{"compound": "a-HfO2 slab with 6.7 surface OH per nm²", "system": "reaction HfCl4 → HfCl3* + Cl* at a full inhibitor layer of hexafluoroacetylacetone (enol) (bound by Hhfac + OH* → C5HO2F6* + H2O; 2.5 per nm²), less one molecule per cell,, lateral cell area 1.19 nm², under 10 Pa of gas", "method": "transition-state theory on HSE06-D3(BJ)//r2SCAN+rVV10", "remark": "not checked against measurements; one patch of a glass that a learned potential made; the product can fall back, so it assumes a further step that takes 1 s; the reference layer relaxed to a lower form; with estimated vibrations", "log10 of the net rate per site in s⁻¹ at 150 °C, ignoring competing reactions": 3.3, "log10 of the net rate per site in s⁻¹ at 250 °C, ignoring competing reactions": 2.7, "log10 of the net rate per site in s⁻¹ at 350 °C, ignoring competing reactions": 1.9}